DFT results

Hg4AgCuAl2 (R-3m) by r²SCAN => density of electronic states g(E) within roughly 0.2 eV on either side of the Fermi level 0.281 states/eV per atom
Y₂FeCo₃ (R3̄m) by LDA => magnetic moment 0.57 Bohr magnetons per atom
NbW₂Al₆ (C222), pressurized to 6 GPa by TM => density of electronic states g(E) within roughly 0.2 eV on either side of the Fermi level 0.744 states/eV per atom
Ag5Au3 (P4/mmm) by r²SCAN => density of electronic states g(E) within roughly 0.2 eV on either side of the Fermi level 0.244 states/eV per atom
CrNi₆Sb (P4/mmm), uniaxial strain ∥ [110]: +1.6% by PBEsol => density of electronic states g(E) within roughly 0.2 eV on either side of the Fermi level 1.033 states/eV per atom, spin polarisation near the Fermi level 52.46 %, maximum atom-resolved spin moment 1.974 μB, E(ε) − E(0) 2.119 meV/atom, tension-positive uniaxial stress 3.452 GPa
SbO₂IF₈ (P2₁/c), pressurized to 8 GPa by r2SCAN+D3(BJ) => min. optical phonon freq. at Γ (imag. as negative) 71.11 cm-1
NbMo₃S₇Se (P3m1) by rVV10 => density of electronic states g(E) within roughly 0.4 eV on either side of the Fermi level 0.219 states/eV per atom
GaAl7P2As6 (Pm), +2% biaxial strain in the (100) plane by HSE06 => unit-cell parameter a 6.802 Å, cell parameter along the b axis 4.056 Å, lattice parameter c 13.44 Å, D_calc 3.512 g/cm3, mean nearest-neighbour (NN) spacing 2.433 Å, min. Ga–1NN distance 2.433 Å